First-principles data

compound & symmetry & method & cell volume per atom [Å³/atom] \\
\hline
Cd5S3SeTe & R3m & GGA-PBEsol & 27.1 \\